At the RPBE//rev-vdW-DF2 level, MoCl₂(ads) → MoCl(ads) + Cl(ads) on the Mo(321) surface (remark: this method puts whole depositions too far uphill) shows a reaction energy (each species adsorbed separately) of -0.48 eV.

At the DFT-r2SCAN level, an O atom (bonded to 2 In and 1 Ga; to 2 In, 1 Ga and 1 Zn without the defect; 2.59 Å from the defect) at an O vacancy holding one H (charge -1; as H on metal; the missing O was bonded to 1 In, 2 Ga and 1 Zn; nearest metals Zn at 1.8 Å, Ga at 2.2 Å, Ga at 2.4 Å, In at 2.5 Å and Ga at 2.9 Å) in amorphous InGaZnO₄ (remark: not checked against measurements; a learned potential made the glass; it may ionize in a larger cell; metals trap two of the electrons, and in HSE06 such forms are almost never as stable as charge +1; includes a lasting rearrangement of the glass; without the cell's charged background, about 0.2 eV higher per unit of positive charge; with the core hole its sign may differ) shows an initial-state O 1s binding-energy shift (relative to its element's mean in the defect-free film) of 0.07 eV and an initial-state O 1s binding-energy shift (relative to the same atom without the defect) of 0.27 eV.

According to transition-state theory on r2SCAN+rVV10, the reaction Si-H* + aniline → Si-NHPh* + H2 on (101) face of α-cristobalite (SiO₂) bearing 4.9 silicon–hydrogen bonds per square nanometer (1.63 nm² cell, gas at 10 Pa) (remark: not checked against measurements) has a log10 of the prefactor of desorption of the gaseous product in s⁻¹ (250 °C) of 11.7 and a log10 of the rate constant of desorption of the gaseous product in s⁻¹ (250 °C) of 12.1.

At the HSE06 ΔSCF on r2SCAN geometries level, a Zr_La center in hexagonal La₂O₃ in P3̄m1, trigonal (charge +1, atom: O with 1 Zr at 2.06 Å, 3 La at 2.41 to 2.44 Å and 1 O at 2.63 Å, 2.1 Å from the defect) (remark: such values missed their lab check) shows a core-level O 1s binding-energy shift (relative to the same site in the perfect crystal) of 0.53 eV and a core-level O 1s binding-energy shift (relative to the mean over O's sites in the perfect crystal) of 0.66 eV.